GaIn3Sb4 in Pm-3m / SevenNet-0 (machine-learned potential) (remark: doubtful: the cell and its end members may not have kept one structure) / ΔE_mix vs. Fm-3m InSb and Fm-3m GaSb: 11.26 meV atom⁻¹